First-principles data

Q: What does a mean-field microkinetic model on optB88-vdW//rev-vdW-DF2 (worse than guessing on published processes) give for the thermal ALD cycle MoCl5 / purge / Si2H6 / purge for Mo on Mo(321) (doses: 10 Pa for 2 s then 100 Pa for 10 s, with 5 s purges) (remark: this model missed its lab check; every site acts as a step edge in the model; some by-products' volatility is assumed; self-limited growth)?
A: The net Mo growth per cycle at 200 °C is 0.64 atoms/nm², the net Mo growth per cycle at 300 °C is 4.8 atoms/nm² and the net Mo growth per cycle at 400 °C is 5.8 atoms/nm².